First-principles data

a-Ta2O5 with an OH site density of 4.7 sites/nm², reaction C4H12NOSi* + H2 → C4H13NOSi + H* at a full inhibitor layer of bis(dimethylamino)dimethylsilane (bound by SiMe2(NMe2)2 + H* → SiC4H12N* + C2H7N; 3.1 per nm²), supercell area of 1.27 nm² by ωB97M-V//r²SCAN+rVV10 (remark: r2SCAN+rVV10 missed its lab check on layers' densities and losses; an unconfirmed saddle; one patch of a glass that a learned potential made; the slab has a lower form) -> activation barrier (from the adsorbed state) 1.73 eV, transition-state energy (relative to the separated reactants) 1.68 eV
a-Si3N4 surface bearing 4.3 NH2 groups and 4.3 NH groups per nm², reaction N-H* + LaCp3 → N-La(C5H5)2* + CpH (LaCp3 = tris(cyclopentadienyl)lanthanum), supercell area of 1.16 nm² by optB88-vdW//r²SCAN+rVV10 (remark: r2SCAN+rVV10 missed its lab check on barriers; crowded by its periodic images; its edge-sharing tetrahedra may be unusually reactive; one patch of a glass that a learned potential made; the slab has a lower form) -> activation barrier (from the adsorbed state) 0.97 eV, transition-state energy (relative to the separated reactants) -0.77 eV
H-terminated Si(100)-(2×1) with one H per dimer atom, reaction Si-H* + SiMe3(NC4H8) → Si-SiMe3* + pyrrolidine (ligand exchange on a hydrogen-ended surface), surface supercell of 1.18 nm² by HSE06-D3(BJ)//r²SCAN+rVV10 (remark: not checked against measurements) -> activation barrier (from the adsorbed state) 1.09 eV, transition-state energy (relative to the separated reactants) 0.44 eV, reverse barrier (from the adsorbed products) 0.95 eV, overall barrier (largest rise from any state to a later one, desorption included) 1.09 eV
hydrogen-terminated Si(110) surface, reaction H* + H* → H2(g) (recombinative desorption) at two bonded surface atoms (Si-H and Ge-H), surface supercell of 1.25 nm² by RPBE//r²SCAN+rVV10 (remark: r2SCAN+rVV10 missed its lab check on barriers; a higher saddle may lie on the way; other bonds change too; the surface rearranged as it relaxed) -> activation barrier 2.23 eV, reverse barrier (from the adsorbed products) 0.82 eV
model native oxide of W: a-WO3, 4.1 OH nm⁻², reaction aniline → NHPh* + H* (by N-H scission), supercell area of 1.46 nm² by optB88-vdW//r²SCAN+rVV10 (remark: r2SCAN+rVV10 missed its lab check on barriers; one patch of a glass that a learned potential made) -> activation barrier (from the adsorbed state) 1.67 eV, transition-state energy (relative to the separated reactants) 0.49 eV
hydroxylated α-cristobalite SiO2(101) (4.9 OH/nm², single silanols), etch step (*O)3ZrF + H2O(g) → (*O)2ZrF(OH)···*OH (H2O adding across the Zr-O back bond; Zr in place of the reacting Si atom), in-plane cell area of 1.63 nm² by HSE06-D3(BJ)//r²SCAN+rVV10 with a CCSD(T) cluster correction (remark: r2SCAN+rVV10 missed its lab check on barriers) -> activation barrier (from the adsorbed state) 0.95 eV, transition-state energy (relative to the separated reactants) -0.11 eV, reverse barrier 0.20 eV
clean Cu(110) surface, etch step HBr(g) → Br (on 2 Cu) + H (on 3 Cu) (HBr breaking its H-Br bond), cell area 1.08 nm² by r²SCAN+rVV10 (remark: not checked against measurements; no saddle was found) -> activation barrier (from the start of the path) 0.00 eV
hydroxylated monoclinic ZrO2(-111) facet bearing 4.5 bridging OH groups per square nanometer, reaction Hf(OtBu)4 → Hf(OtBu)3* + OtBu* (Hf(OtBu)4 = tetrakis(tert-butoxo)hafnium), supercell area of 1.33 nm² by ωB97M-V//r²SCAN+rVV10 (remark: r2SCAN+rVV10 missed its lab check on barriers; a lower path may exist; crowded by its periodic images; includes a rearrangement of the surface; the saddle may be that of another motion) -> activation barrier (from the adsorbed state) 1.05 eV
hydroxylated alpha-Al2O3 (0001) surface with 15.3 bridging OH groups per square nanometre, reaction O-H* + Ir(acac)3 → O-Ir(acac)2* + Hacac (first ligand exchange), surface supercell of 1.37 nm² by r²SCAN+rVV10 (remark: this method missed its lab check on barriers; a higher saddle may lie on the way; crowded by its periodic images) -> activation barrier (from the adsorbed state) 1.33 eV, reverse barrier (from the adsorbed products) 0.02 eV
H-covered AlN(0001)-2×2 with N adatoms, reaction Al(CH3)3(g) + H* → Al(CH3)2* + CH4(g) (exchange with a surface group; the molecule's C atom bonds to the surface group's H atom, and the rest of the molecule stays on the surface) at a surface N adatom, 1.00 nm² cell by r²SCAN+rVV10 (remark: not checked against measurements) -> activation barrier (from an intermediate) 1.52 eV, transition-state energy (relative to the separated reactants) -0.30 eV, reverse barrier (from an intermediate) 2.30 eV
clean TiO2 anatase (101), reaction Hf(NMe2)4 → Hf(NMe2)3* + NMe2* (dissociative adsorption), surface supercell of 1.16 nm² by r²SCAN+rVV10 (remark: this method missed its lab check on barriers; a higher saddle may lie on the way; a lower path may exist; crowded by its periodic images) -> activation barrier (from the adsorbed state) 0.74 eV, transition-state energy (relative to the separated reactants) -2.91 eV, reverse barrier 0.06 eV, overall barrier (largest rise from any state to a later one) 0.74 eV
a-HfO2 with an OH site density of 6.7 sites/nm², reaction O-H* + Hf(OtBu)4 → O-Hf(OtBu)3* + tBuOH (Hf(OtBu)4 = tetrakis(tert-butoxo)hafnium) at a full inhibitor layer of acetylacetone (enol) (bound by Hacac + OH* → C5H7O2* + H2O; 3.3 per nm²), less one molecule per cell,, supercell area of 1.19 nm² by r²SCAN+rVV10 (remark: not checked against measurements; a surface atom is drawn up, over an unknown barrier; an unconfirmed saddle; crowded by its periodic images; one patch of a glass that a learned potential made) -> activation barrier (from the adsorbed state) 2.01 eV
Ru(0001) clean surface, reaction SiH2* → SiH* + H* (further dissociation; following SiH4 → SiH3* + H* and then SiH3* → SiH2* + H*; the grafted Si is bonded to three Ru of the surface), surface supercell of 1.01 nm² by r²SCAN+rVV10 (remark: not checked against measurements; a ligand had already left the adsorbed group, unlike in the equation; the saddle may be that of another motion; the starting fragment isn't quite the equation's) -> activation barrier 0.55 eV, reverse barrier 0.37 eV
otherwise H-terminated 4H-SiC(0001) with bilayer steps, reaction C2H4(g) → C2H4* (addition to dangling bonds; one C atom bonds to the bare site) at a bare C atom at a step's edge, co-adsorbed H on an adjacent C, slab supercell with 2.62 nm² surface area per side by r²SCAN+rVV10 (remark: this method missed its lab check on barriers) -> activation barrier (from the adsorbed state) 0.33 eV, transition-state energy (relative to the separated reactants) 0.08 eV, reverse barrier 0.61 eV, overall barrier (largest rise from any state to a later one) 0.33 eV
clean Mo(110) surface, reaction Ru(EtCp)(NC4H4) → C11H12NRu* + H* (by C-H scission; Ru(EtCp)(NC4H4) = (ethylcyclopentadienyl)(pyrrolyl)ruthenium), supercell area of 1.12 nm² by r²SCAN+rVV10 (remark: this method missed its lab check on barriers; the adsorbed molecule has a nearly broken bond) -> activation barrier (from the adsorbed state) 0.49 eV
pristine (100) surface of TiN, reaction [C4H9S]* + Zr(NMe2)4 → NMe2* + [C4H9S]Zr(NMe2)3 (Zr(NMe2)4 = tetrakis(dimethylamido)zirconium) at a full inhibitor layer of butanethiol (bound by BuSH → C4H9S* + ½ H2; 5.6 per nm²), less one molecule per cell,, supercell area of 1.78 nm² by optB88-vdW//r²SCAN+rVV10 (remark: not checked against measurements; a higher saddle may lie on the way; from a constrained structure, not a true saddle; its electronic state is in doubt; the reference layer relaxed to a lower form) -> activation barrier (from the adsorbed state) 3.39 eV